Calculated properties

According to r2SCAN with semicore states, an O atom (bonded to 1 In, 1 Ga and 1 Zn at 1.80 to 2.10 Å) in reduced-density amorphous InGaZnO₄ (ρ = 4.75 g cm⁻³) (pristine, quenched model 4) (remark: such values missed their lab check; a learned potential made the glass) has a quadrupole coupling C_Q of ¹⁷O of 4.64 MHz. According to transition-state theory on r2SCAN+rVV10, the reaction P=O + H2O → P(OH)-OH of one molecule with one P=O bond in phosphosilicate glass with one P to eight Si (modelled as Si32P4O74) (at one 1.46 Å bond picked as typical, with the attacked P bonded to 4 O, and the double bond's O to 1 P) (remark: not checked against measurements; the glass is a bond-switching model; no tunnelling or back reaction) has a log10 of the prefactor in s⁻¹ (including the zero-point term, 900 °C) of 12.4.